Simulation summary

- I4/mmm Hf3Te2(001) on P-3m1 AgScSe2(10-12): r2SCAN+rVV10 with HSE06 band edges (remark: this method failed a lab check: a barrier's change between two metals on one substrate) Schottky barrier Φ_n 0.76 eV, Schottky barrier Φ_p 0.59 eV
- MoIr on top of 3C-SiC(110): r2SCAN with HSE06 band edges (remark: this method failed its lab check) Schottky barrier Φ_n 0.64 eV, Schottky barrier Φ_p 1.58 eV